{"compound": "gaseous HfCl(OMe)", "system": "name: chloro(methoxo)hafnium", "method": "ωB97M-V//ωB97X-D3(BJ)", "remark": "not checked against measurements; the spin-orbit correction may lower a closed shell slightly too much", "vertical ionization energy [eV]": 7.53, "adiabatic ionization energy [eV]": 6.97, "vertical electron affinity [eV]": 0.52, "adiabatic electron affinity [eV]": 0.66}